First-principles data

We ran AM05 on hexagonal Nb4TaC2N3 (P-6m2, No. 187) and found that its density of states within about 0.2 eV of the Fermi energy is 0.428 states/eV per atom.
We ran MS-PBEl on B20 PtAl (P213, No. 198) and found that its density of states within about 0.2 eV of the Fermi energy is 0.197 states/eV per atom.
When orthorhombic Ta2CuRuNi2Ga2 (C222, No. 21) (in the V2CuRuNi2Ga2 lattice) is calculated with LDA, the density of states within about 0.2 eV of the Fermi energy is 0.481 states/eV per atom.
We ran LDA on tetragonal In3SbSe2 (I4/mmm, No. 139) (uniaxially strained by +0.8% along [110]) and found that its density of states within about 0.2 eV of the Fermi energy is 0.335 states/eV per atom, its strain energy per atom is 0.489 meV/atom and its uniaxial stress (+ tensile, − compressive) is 0.790 GPa.
We ran HSE06 on hexagonal MnSi2 (P6422, No. 181) (in the VSi2 lattice) and found that its density of states within about 0.2 eV of the Fermi energy is 0.273 states/eV per atom, its spin polarization ratio near the Fermi energy is 19.64 % and its largest single-site spin moment (m_max) is 3.094 μB.
When hexagonal Cd2LaZn3 (P6/mmm, No. 191) is calculated with M06-SX, the density of states within about 0.2 eV of the Fermi energy is 0.263 states/eV per atom.
We ran LDA on orthorhombic W (Ibam, No. 72) and found that its density of states within about 0.2 eV of the Fermi energy is 0.973 states/eV per atom.
When Pt2RhCu3 (P4/mmm) is calculated with LDA, the density of states within about 0.2 eV of the Fermi energy is 1.351 states/eV per atom and the largest single-site spin moment (m_max) is 0.000 μB.